Calculated properties

With r2SCAN, we obtain for Mn5Ga2Al (space group I4/mmm) a K0 of 72 GPa.

With HSE06, we obtain for Y2GaVO6 (space group P21/c) a calculated VBM–CBM gap of 2.93 eV.